r2SCAN meta-GGA predicts that GaIn3Ag4O8 in P-3m1 has a lowest zone-center optical phonon frequency (negative if imaginary) of 15.51 1/cm, an orientation-averaged phonon thermal conductivity at 300 K of 9.926 W/m-K, a κ_L perpendicular to c at 300 K of 8.774 W/m-K, a c-axis κ_lat at 300 K of 12.23 W/m-K and an average κ_L at 300 K (isotopically pure) of 9.984 W/m-K.
PET-OMAD-S (machine-learned potential) predicts that AlYLi2O4 in I-42m has a lowest zone-center optical phonon frequency (negative if imaginary) of 202.6 1/cm.